Simulation summary

LaLuY₂N₃F₃ (Pm, #6) | DFT (r2SCAN) (remark: doubtful: it includes the strain energy of another functional's geometry) | E_form: -2.80 eV per atom
BiSbI₆, freestanding sheet | SCAN (remark: doubtful: it includes the strain energy of another functional's geometry) | E_form: -0.57 eV per atom
Mg₂Zn₂Si₄P₃N₅ (P1, #1) | DFT (PBE) | E_form: -0.65 eV per atom
WTiO₄ (I4̄m2, #119) | WC (remark: doubtful: it includes the strain energy of another functional's geometry) | E_form: -2.54 eV per atom
Hg3SI (Pm-3m) | DFT (PBEsol) (remark: doubtful: it includes the strain energy of another functional's geometry) | E_form: -0.01 eV per atom
Hf₂ZrS₆ (C2/m, #12) | DFT (LDA) (remark: doubtful: it includes the strain energy of another functional's geometry) | E_form: -1.78 eV per atom
thallium gallium sulfide (P3m1, #156), freestanding sheet, number of layers: 1 | PBE+D3(BJ) | E_form: -0.33 eV per atom
IrNi₃GeSi₃ (Pm, #6) | vdW-DF (remark: doubtful: it includes the strain energy of another functional's geometry) | E_form: -0.28 eV per atom
HfTa₃O₈ (Pmmm, #47) | DFT (r2SCAN) (remark: doubtful: it includes the strain energy of another functional's geometry) | E_form: -2.99 eV per atom
Lu₂SO₂ (Ima2, #46) | DFT (PBEsol) | E_form: -3.03 eV per atom
K₂BiSbTe₄ (C2/m, #12) | DFT (PBEsol) | E_form: -0.55 eV per atom
BiSbSTe₂ (R3m, #160), freestanding sheet, number of layers: 1 | PBEsol+D3 (remark: doubtful: it includes the strain energy of another functional's geometry) | E_form: -0.11 eV per atom